First-principles data

Calculations on Ra3B2Se6 [R-3c] with r²SCAN+rVV10 with independent particles and HSE06's gap, at 589 nm yield a Δn at 589 nm (for hν < direct E_g) of 0.402 and a n at 589 nm (for ħω < direct E_g) of 2.30.

With r2SCAN, we obtain for Ge(SH)₂ [P2₁] a net magnetization of 0.0 Bohr magnetons per atom.